reaction Ru(cymene)(chd)* → Ru(cyclo[C(C(CH3)2)CHCHC(CH3)CHCH])(chd)* + H* on Ru(10-11), chd: 1,3-cyclohexadiene, cymene: p-cymene by harmonic transition-state theory on RPBE//rev-vdW-DF2 (remark: the reactant is unbound in this method, so this means little) → log10 of the forward rate constant in s⁻¹ (200 °C) 8.5, log10 of the forward rate constant in s⁻¹ (300 °C) 9.3, log10 of the forward rate constant in s⁻¹ (400 °C) 9.9
decomposition of surface-bound CH3N(C)CH2CNCH2 to surface-bound CH3N(C)CH2CNCH and hydrogen adatom on Ni(111) by harmonic transition-state theory on rev-vdW-DF2 (remark: this method missed its lab check on barriers) → log10 of the forward rate constant in s⁻¹ (200 °C) 9.0, log10 of the forward rate constant in s⁻¹ (300 °C) 9.8, log10 of the forward rate constant in s⁻¹ (400 °C) 10.4, log10 of the backward rate constant in s⁻¹ (300 °C, per site at unit coverages) 7.8
decomposition of surface-bound CCHCHCHCCC to surface-bound CCCHCHCCC and hydrogen adatom on Mo(110) by harmonic transition-state theory on rev-vdW-DF2 (remark: this method missed its lab check on barriers; the barrier may be far too high, as the path may not begin at the reactant's lowest pose) → log10 of the forward rate constant in s⁻¹ (200 °C) 8.5, log10 of the forward rate constant in s⁻¹ (300 °C) 9.3, log10 of the forward rate constant in s⁻¹ (400 °C) 9.8, log10 of the backward rate constant in s⁻¹ (300 °C, per site at unit coverages) 3.9
Co(CH2CHCH2)(CO)3* dissociation to Co(CH2CHCH2)(CO)2* + CO* on CoSi2(111)-Si by harmonic transition-state theory on optB88-vdW//rev-vdW-DF2 (remark: the same calculation in rev-vdW-DF2 missed its lab check on barriers; an adsorbed state has a lower form, perhaps behind a barrier) → log10 of the forward rate constant in s⁻¹ (200 °C) 6.7, log10 of the forward rate constant in s⁻¹ (300 °C) 7.4, log10 of the forward rate constant in s⁻¹ (400 °C) 7.9